Calculated properties

We ran HSEsol on CaAg4SnTe4 (P2/m) and found that its theoretical electronic band gap is 0.96 eV.
We ran r2SCAN+rVV10 on RbAu2Br3 (Imm2, #44) and found that its theoretical electronic band gap is 2.53 eV.